[HSE06 ΔSCF on r²SCAN+rVV10 geometries] Si(100)(2×1) with 0.5 ML OH and 0.5 ML H paired on each dimer, with OH confined to one side of the row, surface Si atom (bonded to O and 2 Si, and to C of the adsorbate; 1.4 Å below the adsorbate-free surface's top heavy atom) beside reacted NiCp2 (inserted into a surface Si-Si bond), coverage 0.85 per nm² (remark: its lab check passed, but had no case like this; the surface is metastable, as it has a lower form; other products may be lower): Si 2p3/2 core ionization energy (relative to the vacuum level of the surface with no adsorbate, calibrated using one experimental peak) = 104.73 eV, Si 2p3/2 core-level shift with respect to the substrate line = 1.04 eV
[r²SCAN ΔSCF on r²SCAN+rVV10 geometries] hydroxylated monoclinic ZrO2(-111), with 4.5 bridging OH per nm², Si atom (bonded to 2 H and 2 Cl, and to 2 O of the surface) of intact adsorbed SiH2Cl2, coverage 0.75 per nm² (remark: its lab check passed, but had no case like this; at best metastable, as a reacted form is lower; a bond of the surface opens): Si 2p3/2 core ionization energy (relative to the vacuum level of the surface with no adsorbate, calibrated using one experimental peak) = 106.27 eV
[PBEsol ΔSCF on r²SCAN+rVV10 geometries] Si0.5Ge0.5(100)(2×1) surface with one chlorine atom bonded to each end of every dimer, surface Si atom (bonded to Si and 2 Ge, and to C of the adsorbate; 2.0 Å below the adsorbate-free surface's top heavy atom) beside reacted AlEt3 (split into C4H10AlCl (with Cl from the slab, with no bond to the surface) and C2H5 (on Si)), coverage 0.82 per nm² (remark: its lab check passed, but had no case like this; one random arrangement of the alloy; other products may be lower): Si 2p3/2 core ionization energy (relative to the vacuum level of the surface with no adsorbate, calibrated using one experimental peak) = 105.36 eV, Si 2p3/2 core-level shift with respect to the substrate line = -0.01 eV
[r²SCAN ΔSCF on r²SCAN+rVV10 geometries] amorphous SiO2 with 2.1 OSiMe3 and 2.1 OH per nm², surface Si atom (bonded to O and 2 C, and to O of the adsorbate; 1.2 Å below the adsorbate-free surface's top heavy atom) beside reacted EtCOOH (turned into C4H9O2 (with CH3 from the slab, on Si)), coverage 0.69 per nm² (remark: its lab check passed, but had no case like this; one small patch, and a learned potential made the glass; the surface is metastable, as it has a lower form; other products may be lower): Si 2p3/2 core ionization energy (relative to the vacuum level of the surface with no adsorbate, calibrated using one experimental peak) = 106.21 eV, Si 2p3/2 core-level shift with respect to the substrate line = -2.17 eV, Si 2p3/2 BE shift from the substrate line (initial-state part only) = -1.96 eV, Si 2p3/2 XPS shift due to final-state effects, measured from the substrate's own peak = -0.21 eV